Simulation summary

crystal	system	method	remark	E_ads of the molecule (negative = bound) [eV]
non-crystalline SiO2 with 4.1 surface OH groups per square nanometer	MoCl5 adsorbed on a full inhibitor layer of HCOOH (bound by HCOOH + OH* → CHO2* + H2O; 4.1 per nm²), less one molecule per cell,, 1.45 nm² cell	optB88-vdW//r2SCAN+rVV10	not checked against measurements; one patch of a glass that a learned potential made; the slab has a lower form	-1.06
a-Si3N4 with an areal density of 4.3 per nm² for NH2 and 4.3 per nm² for NH	tricarbonyl(1,3-cyclohexadiene)ruthenium adsorbed on a full inhibitor layer of butanal (bound by butanal → C4H8O*; 0.9 per nm²), 1.16 nm² cell	optB88-vdW//r2SCAN+rVV10	not checked against measurements; one patch of a glass that a learned potential made; the slab has a lower form	-0.99
bare W(110)	dichlorobis(cyclopentadienyl)hafnium adsorbed, 1.13 nm² cell	r2SCAN+rVV10	the adsorbed molecule has a nearly broken bond	-2.34
clean (111) facet of Cu	acetic acid adsorbed, 0.88 nm² cell	optB88-vdW//r2SCAN+rVV10	not checked against measurements	-0.53
clean (0001) facet of Ru	H2O adsorbed on a full inhibitor layer of trimethoxy(propyl)silane (bound by Si(nPr)(OMe)3 → SiC6H15O3* + ½ H2; 1.9 per nm²), 1.57 nm² cell	r2SCAN+rVV10	this method missed its lab check on layers' densities and losses	-0.46
non-crystalline Al2O3 with 7.2 surface OH groups per square nanometer	(dimethylamino)dimethyl(3,3,3-trifluoropropyl)silane adsorbed, 1.11 nm² cell	r2SCAN+rVV10	not checked against measurements; one patch of a glass that a learned potential made; the slab has a lower form	-1.45
a-WO3 with 4.1 OH/nm² (W native oxide model)	aniline adsorbed, 1.46 nm² cell	rev-vdW-DF2//r2SCAN+rVV10	not checked against measurements; one patch of a glass that a learned potential made	-0.98
non-crystalline HfO2 with 6.7 surface OH groups per square nanometer	tetrakis(tert-butoxo)hafnium adsorbed on a full inhibitor layer of ethanol (bound by EtOH + OH* → C2H5O* + H2O; 5.9 per nm²), 1.19 nm² cell	optB88-vdW//r2SCAN+rVV10	not checked against measurements; crowded by its periodic images; one patch of a glass that a learned potential made	-1.45
clean (111) facet of Pt	tricarbonyl(trimethylenemethane)ruthenium adsorbed on a full inhibitor layer of bis(dimethylamino)dimethylsilane (bound by SiMe2(NMe2)2 → SiC6H17N2* + ½ H2; 1.2 per nm²), 1.67 nm² cell	optB88-vdW//r2SCAN+rVV10	not checked against measurements	-1.62
Si(100)-(2×1) with Cl-Si-Si-Cl surface dimers (one Cl per dimer atom)	SiH3Cl adsorbed, 1.18 nm² cell	ωB97M-V//r2SCAN+rVV10	not checked against measurements	-0.23
Mo native oxide, modeled as a-MoO3 with 4.1 OH/nm²	MoO2Cl2 adsorbed, 1.46 nm² cell	r2SCAN+rVV10	not checked against measurements; one patch of a glass that a learned potential made	-0.94
bare TiN(100)	3-hexyne adsorbed, 1.16 nm² cell	RPBE//r2SCAN+rVV10	not checked against measurements	0.33
clean (110) facet of Mo	ethanethiol adsorbed, 1.12 nm² cell	optB88-vdW//r2SCAN+rVV10	not checked against measurements	-1.69
non-crystalline TiO2 with 4.1 surface OH groups per square nanometer	HfCl4 adsorbed on a full inhibitor layer of pyridine (bound by pyridine + H* → C5H6N*; 1.4 per nm²), 1.46 nm² cell	optB88-vdW//r2SCAN+rVV10	not checked against measurements; includes a rearrangement of the surface; one patch of a glass that a learned potential made; the reference layer relaxed to a lower form	-1.62